First-principles data

Task: estimate the DFT-r2SCAN result for TiHfPb₂O₆ (I4mm).
Answer: conduction-band effective mass 1.08 m_e

Q: What does r²SCAN+D4 give for AuI (P42/ncm)?
A: The conduction-band effective mass is 0.51 m_e.

Q: What does r²SCAN+rVV10 give for ZnGeAs₂ (Pna2₁)?
A: The conduction-band effective mass is 0.22 m_e.

Task: estimate the r²SCAN+rVV10 result for SnCsICl₂ (P4/mbm).
Answer: conduction-band effective mass 0.13 m_e

Q: What does DFT-r2SCAN give for orthorhombic TaLaO₄?
A: The conduction-band effective mass is 1.64 m_e.

Q: What does DFT-r2SCAN give for Ga₂CdI₈ (P3̄)?
A: The conduction-band effective mass is 0.29 m_e.

Q: What does r²SCAN+rVV10 give for AgTlRb₂Br₆ (P2₁/c)?
A: The conduction-band effective mass is 0.59 m_e.

Task: estimate the DFT-r2SCAN result for CaPbBr4 (P21212).
Answer: conduction-band effective mass 1.98 m_e

Q: What does DFT-r2SCAN give for ZnGeAsP (Pmc21)?
A: The conduction-band effective mass is 0.21 m_e.

Q: What does DFT-r2SCAN give for MgAgLiS₂ (P3m1)?
A: The conduction-band effective mass is 0.23 m_e.

Q: What does r²SCAN+rVV10 give for BiSbCl2 (C2/m)?
A: The conduction-band effective mass is 0.40 m_e.

Task: estimate the r²SCAN+D4 result for WCu₂S₄ (P4̄2m).
Answer: conduction-band effective mass 1.11 m_e

Q: What does r²SCAN+rVV10 give for PbSb2O4 (C2/m)?
A: The conduction-band effective mass is 0.57 m_e.

Q: What does r²SCAN+rVV10 give for Sn₂MgCaSr₂ (P4₂/nmc)?
A: The conduction-band effective mass is 0.40 m_e.

Q: What does r²SCAN+rVV10 give for PbCaSb₂Br₄ (P3m1)?
A: The conduction-band effective mass is 0.36 m_e.

Q: What does DFT-r2SCAN give for HfSnO4 (Pnc2)?
A: The conduction-band effective mass is 0.46 m_e.

Task: estimate the DFT-r2SCAN result for CaB₂C₂ (I4/mcm).
Answer: conduction-band effective mass 0.62 m_e

Task: estimate the HSE06 with spin-orbit coupling where it matters result for bulk Janus 2H-MoSeS.
Answer: conduction-band effective mass 0.61 m_e

Q: What does r²SCAN+rVV10 give for Bi₃O₂S₂Cl (P4/nmm)?
A: The conduction-band effective mass is 0.25 m_e.

Task: estimate the DFT-r2SCAN result for Si₇O₁₃ (P2₁).
Answer: conduction-band effective mass 0.91 m_e

Task: estimate the r²SCAN+rVV10 result for Ga₂CaP₂ (P6₃/mmc).
Answer: conduction-band effective mass 0.35 m_e

Q: What does DFT-r2SCAN give for NaSbS₂ (Cc)?
A: The conduction-band effective mass is 0.39 m_e.

Task: estimate the r²SCAN+rVV10 result for Hg₂Mn₄Sr₃P₆ (C2/m).
Answer: conduction-band effective mass 1.21 m_e

Q: What does HSE06 with spin-orbit coupling where it matters give for Mg₅SrSb₄ (P3̄m1) (carriers: electrons)?
A: The conduction-band effective mass is 0.31 m_e.